Simulation summary

Formula & Symmetry & Case & Functional & Remark & Effective activation energy at 300 °C of diffusion by the Zr vacancy, formation plus migration (in the basal plane) [eV] & Effective activation energy at 300 °C of diffusion by the Al interstitial, formation plus migration (in the basal plane) [eV] & Effective activation energy at 300 °C of diffusion by the Zr interstitial, formation plus migration (in the basal plane) [eV] \\
\hline
Al₃Zr₄ & P6/mmm & Zr excess of 0.2 at.% & r²SCAN + dilute-defect thermodynamics & this method missed its lab check on diffusion in compounds; a lower path may exist & 5.96 & 5.48 & 4.67 \\